DFT results

| Formula | Method | Transition-state Mo–P bond length for the bond being broken [Å] | Magnitude of the TS imaginary frequency with the slab atoms held fixed [cm⁻¹] | net Bader charge of the adsorbate at the transition state [e] | Zero-point vibrational energy correction to the forward reaction barrier [eV] |
|---|---|---|---|---|---|
| Mo(PF₃)₆* dissociation to Mo(PF₃)₅* + PF₃* on Mo₅Si₃(110)-Si | rev-vdW-DF2 | 3.77 | 37 | -0.21 | -0.05 |